MgSc2O4 (space group Fd-3m), holes
functional: HSE06 + spin-orbit coupling
maximum PF/τ at 300 K: 25 ×10¹⁰ W/(m K² s)
maximum PF/τ at 600 K: 48 ×10¹⁰ W/(m K² s)
maximum PF/τ at 900 K: 58 ×10¹⁰ W/(m K² s)

Ca3S2Te (space group P-3m1), CB electrons
functional: r2SCAN + spin-orbit coupling
Seebeck coefficient (1e+18 cm⁻³ doping, 900 K): -642 μV/K
Seebeck coefficient (1e+19 cm⁻³ doping, 900 K): -444 μV/K
Seebeck coefficient (1e+20 cm⁻³ doping, 900 K): -251 μV/K
Seebeck coefficient (1e+21 cm⁻³ doping, 900 K): -89 μV/K

AlFO3Sr2 (space group P4/nmm), CB electrons
functional: r2SCAN + spin-orbit coupling
maximum PF/τ at 300 K: 3.2 ×10¹⁰ W/(m K² s)
maximum PF/τ at 600 K: 11 ×10¹⁰ W/(m K² s)
maximum PF/τ at 900 K: 19 ×10¹⁰ W/(m K² s)

GaMg2O6Sb (space group R3)
functional: DFT-r2SCAN
vibrational free energy F_vib at T = 50 K: 74 meV per atom
vibrational free energy F_vib at T = 100 K: 73 meV per atom
vibrational free energy F_vib at T = 200 K: 68 meV per atom
vibrational free energy F_vib at T = 298 K: 55 meV per atom
vibrational free energy F_vib at T = 600 K: -17 meV per atom
vibrational free energy F_vib at T = 1000 K: -168 meV per atom

PRbS2Se (space group Immm)
functional: r2SCAN+rVV10
average second-order on-site IFC of Rb atoms: 26 N/m
average second-order on-site IFC of P atoms: 354 N/m
average second-order on-site IFC of Se atoms: 131 N/m
average second-order on-site IFC of S atoms: 146 N/m

β-K2SO4-type dicesium zinc tetrachloride
functional: r2SCAN and r2SCAN+rVV10
ε∞: 2.64
ionic contribution to the dielectric constant: 4.12
index of refraction: 1.62
n_max − n_min: 0.014
electronic zero-frequency reflectivity R(0): 0.057
clamped-ion polarisability: 18.9 Å³ per formula unit
expt.: refractive index = 1.59 (at 589 nm, middle principal value)

MgZn3S4 (space group Pm), holes
functional: r2SCAN + spin-orbit coupling
Seebeck coefficient (1e+18 cm⁻³ doping, 900 K): 750 μV/K
Seebeck coefficient (1e+19 cm⁻³ doping, 900 K): 552 μV/K
Seebeck coefficient (1e+20 cm⁻³ doping, 900 K): 356 μV/K
Seebeck coefficient (1e+21 cm⁻³ doping, 900 K): 171 μV/K

palladium(II) sulfate (PdSO4) (space group C2/c)
functional: r2SCAN + spin-orbit coupling
remark: The undoped crystal's own electrons and holes change the coefficient by 10 μV/K or more up to 10¹⁸ per cm³ at 900 K, and the second set's often at heavier doping and lower temperature too. Those values hang on the gap, and on giving electrons and holes the same relaxation time. r2SCAN usually makes a gap too narrow. HSE06 gives these bands a gap of 3.15 eV; The holes are so heavy that they may hop rather than move in bands, which the calculation assumes
equilibrium electron-hole pair density of the undoped crystal at 900 K: 1.8e+17 cm^-3

ABBF (NH4Be2(BO3)F2) (space group R3)
functional: r2SCAN+rVV10
N-projected mean phonon frequency: 643 1/cm
H-projected mean phonon frequency: 1749 1/cm
Be-projected mean phonon frequency: 705 1/cm
B-projected mean phonon frequency: 936 1/cm
O-projected mean phonon frequency: 572 1/cm
F-projected mean phonon frequency: 283 1/cm

CaGeS2 (space group Pmc21)
functional: DFT-r2SCAN
remark: signs depend on the cell's orientation
ionic contribution to the electro-optic coefficient r33: 6.63 pm/V
ionic contribution to the electro-optic coefficient r51: 1.91 pm/V
ionic contribution to the electro-optic coefficient r23: 3.42 pm/V
ionic contribution to the electro-optic coefficient r42: 0.41 pm/V
ionic contribution to the electro-optic coefficient r13: -1.34 pm/V

ordered CaMgGe0.5Si0.5 (space group P4mm)
functional: DFT-r2SCAN
elastic stiffness C11: 115 GPa
elastic stiffness C12: 7.4 GPa
elastic stiffness C13: 30.5 GPa
elastic stiffness C33: 92.3 GPa
elastic stiffness C44: 40.2 GPa
elastic stiffness C66: 36.8 GPa

Ag2BiS4Sc (space group P2/m), holes in the valence band
functional: HSE06 + spin-orbit coupling
maximum PF/τ at 300 K: 21 ×10¹⁰ W/(m K² s)
maximum PF/τ at 600 K: 57 ×10¹⁰ W/(m K² s)
maximum PF/τ at 900 K: 88 ×10¹⁰ W/(m K² s)

MgSO4 (space group Cmcm)
functional: DFT-r2SCAN
Fröhlich binding energy for holes: 378 meV
large-polaron binding energy for electrons: 176 meV

O7Sr3Zr2 (space group I4/mmm), CB electrons
functional: HSE06 + spin-orbit coupling
maximum power factor per unit relaxation time (PF/τ) for Seebeck magnitudes ≥ 100 μV/K at 600 K: 14 ×10¹⁰ W/(m K² s)

paolovite (Pd2Sn), at 300 K
functional: DFT-r2SCAN
cubic anharmonicity of the forces at classical thermal amplitudes as a percentage of the harmonic term: 24
% of heat-carrying phonon scattering from 4ph processes: 16
percent of lattice heat conduction due to interband phonon tunneling: 25

ScSe2Tl (space group R-3m)
functional: r2SCAN+rVV10 and r2SCAN
valence-band Fröhlich constant: 0.981
polaron binding energy Ep (holes): 23 meV
m_pol (holes): 0.31 mₑ
mean energy of the longitudinal polar phonons: 23 meV